Simulation summary

CrSbPo [Pca21] was studied in r²SCAN+rVV10, where its largest site-resolved magnetic moment equals 3.18 μB, its μ_0M_s equals 0.45 T and its energetic preference for ferromagnetism over the lowest-lying alternative ordering equals 20 meV per magnetic atom.

yttrium manganese arsenide (YMnAs2) [R-3m, No. 166] was studied in r2SCAN, where its formation energy per atom equals -0.95 eV per atom.

gold scandium oxide (AuScO2) [P63/mmc, No. 194] was studied in r²SCAN+rVV10, where its formation energy with respect to competing phases equals 26 meV atom⁻¹.

Within HSE06, La2SeS2 [Pnma] is found to have a mean atomic volume of 26.3 Å3/atom.